| compound | symmetry | functional | 3D percolation barrier for interstitial H migration [eV] |
|---|---|---|---|
| TcSc₃Ba₄O₁₂ | Cmmm, #65 | r²SCAN (on a learned potential's structures, which DFT didn't relax again where its forces were small, with any size correction from that potential's own relaxations) | 0.51 |